compound; symmetry; case; functional; lowest optical phonon at the zone centre (negative if imaginary) [cm⁻¹]
LaRuGe2; R-3m; in the LaNiGe2 lattice; DFT-HSE06; 81.82
La3AlO; Pm-3m; -; DFT-PBEsol; 88.59
PtCu2Al; F-43m; -; MACE-MPA-0 (machine-learned potential); 113.1
Cu2ZnSiS2Te2; C2; -; B3LYP; 68.53
TaMo4; I4/m; under biaxial strain of +2.4% in the (001) plane; DFT-HSE06; 148.3
Nb5Fe; P4/mmm; under biaxial strain of +0.8% in the (001) plane; DFT-r2SCAN; 63.82
Cu4ZrTe4; I-42m; -; PET-OMAD-S (machine-learned potential); 57.74
BeTlAlSe4; I-4; -; PET-OMAD-S (machine-learned potential); 61.54